Compound	Space group	Theory	Average DOS within approximately ±0.2 eV of the Fermi level [states/eV per atom]
Sc3Ru2Al	P4/mmm, No. 123	rev-vdW-DF2	0.521